Calculated properties

According to r2SCAN meta-GGA, W<sub>2</sub>CoPtSi<sub>2</sub> (space group No. 166) has a calculated E<sub>g</sub> of 0.00 eV.

According to r2SCAN meta-GGA, Ta3B4 (space group Immm) (+1.5% shear strain between [100] and [001]) has a calculated E<sub>g</sub> of 0.00 eV.

At the SCAN level, As<sub>3</sub>N<sub>5</sub> (space group No. 15) (on the lattice of P3N5) shows a calculated E<sub>g</sub> of 3.11 eV.

At the HSE06 hybrid DFT level, MgCoNi<sub>3</sub>O<sub>8</sub> (space group No. 166) (+3% biaxial strain in the (11-20) plane, other dimensions held) shows a calculated E<sub>g</sub> of 0.00 eV.